Calculated properties

1. Mg4Cd4Se5Te3 [Pm], Na_Mg (site 2 of 4), substituted fraction x = 1/8: DFT (PBEsol) (remark: doubtful) net spin moment of the cell 0.394 μB, largest spin moment on one atom 0.037 μB
2. La2PbTiO6 [R3], P_O (site 1 of 2), substituted fraction x = 1/24: DFT (PBEsol) net spin moment of the cell 1 μB, largest spin moment on one atom 0.265 μB
3. RbCuC2 [P42/mmc], neutral C vacancy, 32-atom cell: DFT (r2SCAN) net spin moment of the cell 2 μB
4. two-layer pseudowollastonite (CaSiO3), Sb_Si (site 1 of 2), substituted fraction x = 1/6: OFR2 net spin moment of the cell 1 μB, largest spin moment on one atom 0.253 μB